Computed values

- N-modified Mo(110) (10.7 N nm⁻² added to the bare surface), recoil ejection of N from the surface, primary knock-on atom N, 0.33 Å deeper than the outermost atom, 3 N–Mo bonds to the slab, directed along the normal toward vacuum, 0.84 nm² cell, 0 K: r2SCAN molecular dynamics (remark: this method missed its lab check on differences between elements' cohesive energies; a weaker kick sends it skimming sideways, and might free it in the end) threshold recoil energy 9.69 eV, ratio of the threshold recoil energy to the frozen-atom removal energy 1.37
- Si(100)(2×1) with every dimer capped by OH on one atom and H on the other, the OH groups all on the same side of the row, recoil ejection of SiH from the surface, outward momentum normal to the surface imparted to the entire SiH moiety, attached via 3 Si–Si bonds with its Si lying 2.04 Å beneath the topmost atom, 1.18 nm² simulation cell, 0 K: r2SCAN molecular dynamics (remark: this method missed its lab check on differences between elements' cohesive energies; a weaker kick sends it skimming sideways, and might free it in the end) threshold recoil energy 9.38 eV, ratio of the threshold recoil energy to the frozen-atom removal energy 1.34
- rearranged form of bare monoclinic HfO2(001), then modified (O replaced by 2 F: 2.8 per nm²), recoil ejection of Hf from the surface, kick along the outward normal to the Hf atom, which has 4 Hf-O and 2 Hf-F bonds to the surface and lies 1.21 Å below the highest atom, 1.06 nm² cell at 0 K: r2SCAN molecular dynamics (remark: not checked against measurements; may be off, as the trajectory didn't conserve energy well; it passes close to another atom) threshold recoil energy (at which the Hf leaves as HfF2O) 16.9 eV
- F-modified Al(100) (3.1 F nm⁻² added to the bare surface), recoil ejection of AlF from the surface, center-of-mass impulse on AlF along the outward normal, with its Al atom 1.62 Å below the highest atom and 3 Al-F bonds to the substrate, cell area 1.27 nm², T = 0 K: r2SCAN molecular dynamics (remark: this method missed its lab check on differences between elements' cohesive energies; the threshold for a recoil of one of its atoms alone could be quite different) threshold recoil energy (at which the Al leaves as AlF3) 8.44 eV
- hydroxylated anatase TiO2(001), with 4.7 terminal OH per nm², recoil ejection of H from the surface, momentum imparted along the outward normal to the topmost atom, H, held to the surface by 1 H-O bond, 1.28 nm² surface cell at 0 K: r2SCAN molecular dynamics (remark: not checked against measurements) threshold recoil energy 5.80 eV, ratio of the threshold recoil energy to the frozen-atom removal energy 1.09
- GaN(10-10) with every top-layer Ga capped by one OH group and every top-layer N capped by one H, recoil ejection of Ga(OH) from the surface, center-of-mass impulse on Ga(OH) along the outward normal, with its Ga atom 2.15 Å below the highest atom and 3 Ga-N bonds to the substrate, cell area 0.99 nm², T = 0 K: r2SCAN molecular dynamics (remark: not checked against measurements; the threshold for a recoil of one of its atoms alone could be quite different) threshold recoil energy 11.7 eV, ratio of the threshold recoil energy to the frozen-atom removal energy 1.60
- initially clean a-InGaZnO4 carrying 3.4 HF per square nanometre, recoil ejection of InF from the surface, center-of-mass impulse on InF along the outward normal, with its In atom 1.92 Å below the highest atom and 4 In-O bonds to the substrate, cell area 1.16 nm², T = 0 K: r2SCAN molecular dynamics (remark: not checked against measurements; may be off, as the trajectory didn't conserve energy well; it passes close to another atom; a learned potential made the glass; the threshold for a recoil of one of its atoms alone could be quite different) threshold recoil energy (at which the In leaves as InF(OH)) 13.7 eV
- H-passivated Ge(111) (one H per top-layer Ge), recoil ejection of H from the surface, momentum imparted along the outward normal to the topmost atom, H, held to the surface by 1 H-Ge bond, 1.25 nm² surface cell at 0 K: r2SCAN molecular dynamics (remark: this method missed its lab check on differences between elements' cohesive energies) threshold recoil energy 3.17 eV, ratio of the threshold recoil energy to the frozen-atom removal energy 1.00